Q: What does DFT (r2SCAN) give for Cu3 Hf1 O5 [#4]?
A: The E_hull (compound itself excluded from the hull) is 46 meV atom⁻¹ and the E_coh is 5.32 eV per atom.

Task: estimate the DFT (r2SCAN) result for Ag1 Co1 Mo1 Si1 V1 Zn1 [#2].
Answer: E_hull (compound itself excluded from the hull) 103 meV atom⁻¹

Q: What does DFT (r2SCAN) give for Na2W4O13 [P-1]?
A: The E_hull (compound itself excluded from the hull) is 65 meV atom⁻¹.

Q: What does r2SCAN+rVV10 give for Bi1 Ge1 O5 Sn1 [#1]?
A: The E_hull (compound itself excluded from the hull) is 65 meV atom⁻¹.

Q: What does DFT (r2SCAN) give for Co9 Ni3 Sc1 Sn9 Zr8 [#157]?
A: The E_hull (compound itself excluded from the hull) is 27 meV atom⁻¹ and the total DOS at the Fermi energy is 0.48 per eV per atom.

Task: estimate the r2SCAN+U result for Cu5FeAlRh5O13 [P3m1].
Answer: E_hull (compound itself excluded from the hull) 15 meV atom⁻¹

Q: What does DFT (r2SCAN) give for Ge1 Re5 Tc4 [#38] (remark: with spin-orbit coupling)?
A: The E_hull (compound itself excluded from the hull) is 41 meV atom⁻¹.

Task: estimate the DFT (r2SCAN) result for Hf1 La1 Nb1 O5 [#29].
Answer: E_hull (compound itself excluded from the hull) 45 meV atom⁻¹

Q: What does DFT (r2SCAN) give for Be26Si3P16 [C222]?
A: The E_hull (compound itself excluded from the hull) is 60 meV atom⁻¹.

Q: What does DFT (r2SCAN) give for Ag4 O5 Ru1 [#2]?
A: The E_hull (compound itself excluded from the hull) is 13 meV atom⁻¹.

Q: What does r2SCAN+rVV10 give for C21 N1 [#2]?
A: The E_hull (compound itself excluded from the hull) is 44 meV atom⁻¹, the E_coh is 7.53 eV per atom and the total DOS at the Fermi energy is 0.06 per eV per atom.

Q: What does r2SCAN+rVV10 give for Mg1 Sc2 Te6 W1 [#1]?
A: The E_hull (compound itself excluded from the hull) is 41 meV atom⁻¹, the E_coh is 4.29 eV per atom and the total DOS at the Fermi energy is 0.08 per eV per atom.

Task: estimate the r2SCAN+rVV10 result for Al4 As2 Se3 [#9].
Answer: E_hull (compound itself excluded from the hull) 21 meV atom⁻¹ and E_coh 4.05 eV per atom

Q: What does r2SCAN+rVV10 give for C1 O4 Ti1 [#14]?
A: The E_hull (compound itself excluded from the hull) is 33 meV atom⁻¹.

Task: estimate the r2SCAN+U result for O5 V3 [#14].
Answer: E_hull (compound itself excluded from the hull) 8 meV atom⁻¹

Task: estimate the DFT (r2SCAN) result for Ag1 As1 In1 O5 [#2].
Answer: E_hull (compound itself excluded from the hull) 72 meV atom⁻¹ and E_coh 3.97 eV per atom

Q: What does DFT (r2SCAN) give for Cu5RuO4 [P-1]?
A: The E_hull (compound itself excluded from the hull) is 49 meV atom⁻¹ and the total DOS at the Fermi energy is 0.23 per eV per atom.

Task: estimate the DFT (r2SCAN) result for Al2 Mg1 O4 [#121].
Answer: E_hull (compound itself excluded from the hull) 193 meV atom⁻¹

Q: What does r2SCAN+rVV10 give for Cs1 In1 Po2 [#140]?
A: The E_hull (compound itself excluded from the hull) is -65 meV atom⁻¹.

Task: estimate the r2SCAN+rVV10 result for UReO6 [P21/m].
Answer: E_hull (compound itself excluded from the hull) 38 meV atom⁻¹

Q: What does DFT (r2SCAN) give for Ba2 Ga1 O3 [#4]?
A: The E_hull (compound itself excluded from the hull) is 75 meV atom⁻¹ and the E_coh is 5.04 eV per atom.

Task: estimate the DFT (r2SCAN) result for Ga3 Mn5 Pd4 [#123].
Answer: E_hull (compound itself excluded from the hull) 52 meV atom⁻¹

Q: What does DFT (r2SCAN) give for Au1 In1 Se2 [#84] (remark: with spin-orbit coupling)?
A: The E_hull (compound itself excluded from the hull) is 33 meV atom⁻¹.

Q: What does r2SCAN+U+rVV10 give for As1 O3 Ti1 [#5]?
A: The E_hull (compound itself excluded from the hull) is 37 meV atom⁻¹.

Q: What does DFT (r2SCAN) give for Ir1 O3 Ru1 [#6]?
A: The E_hull (compound itself excluded from the hull) is 70 meV atom⁻¹, the E_coh is 5.33 eV per atom and the total DOS at the Fermi energy is 0.48 per eV per atom.

Q: What does r2SCAN+rVV10 give for Fe1 Te2 Tl1 [#14] (remark: with spin-orbit coupling)?
A: The E_hull (compound itself excluded from the hull) is 36 meV atom⁻¹.